| crystal | symmetry | functional | single-crystal elastic constant C45 [GPa] | single-crystal elastic constant C46 [GPa] | single-crystal elastic constant C56 [GPa] |
|---|---|---|---|---|---|
| C12H18BBrN3P | P-1, No. 2 | r2SCAN+rVV10 | -0.2 | 1.9 | -0.5 |